First-principles data

LAK gives Hf substituting for Zr in ZrNi4Zn (space group F-43m) (1 in 4) (remark: doubtful: it includes the strain energy of another functional's geometry) a substitution energy of -0.01 eV.

DFT-PBEsol gives Al<sub>Ge</sub> (next to 4 Ge) in ordered Ge<sub>0.75</sub>Si<sub>0.25</sub> (space group R3m) (1 in 21) a calculated widest gap near the Fermi level of 0.230 eV and a calculated gap between filled and empty levels of 0.000 eV.

DFT-PBEsol gives a (010)-oriented ordered In<sub>0.25</sub>Al<sub>0.25</sub>Ga<sub>0.5</sub>P surface (space group Cm) (9.9 Å film) (remark: doubtful: it includes the strain energy of another functional's geometry) a surface energy of 0.73 J/m².

MEAM (force field) predicts that the Co-Cu compound CoCu (space group C2/m) has a bulk modulus of 178 GPa.

HSE06@PBE predicts that a 2D sheet of I<sub>2</sub>O<sub>6</sub>Zn (space group P3) (2 layers) (remark: doubtful) has an electron affinity of 1.93 eV.

DFT (LDA) predicts that the (11-20) surface of GaAlSb2 (space group R3m) (8.8 Å film) has an ionization energy of 4.85 eV.

DFT-PBEsol gives a (111) slab of Si (silicon) (15.7 Å film, hydrogen-capped) a surface energy relative to the bulk and H2 molecules of 0.164 J/m².

PET-OMAD-S (machine-learned potential) predicts that a (0001)-oriented alpha-quartz germania surface (space group P3<sub>1</sub>21) (17.1 Å film) has a surface energy of 0.64 J/m².

rSCAN gives a (110) slab of Ta-V-Ru compound TaVRu<sub>2</sub> (space group P4/mmm) (10.3 Å film) a density of states within about 0.2 eV of the Fermi level of 0.959 states/eV per atom.

DFT-PBEsol predicts that a (0001) slab of Co-Ni compound CoNi<sub>2</sub> (space group P-3m1) (6.0 Å film) has a mean distance to the nearest neighbour of 2.418 Å, a distance between the film's outermost nuclei of 3.925 Å and a shortest distance between two atoms of 2.418 Å.

DFT-PBE gives Sr2PdZnSi6 (space group #8) (remark: doubtful) a density of states within about 0.2 eV of the Fermi level of 0.243 states/eV per atom.

DFT-PBE predicts that SnHfGeSiO8 (space group Pmmm) (remark: doubtful: the cell and its end members may not have kept one structure) has an energy of mixing from SnGe2SiO8 and SnHf2SiO8 in the Pmmm structure of 50.44 meV/atom.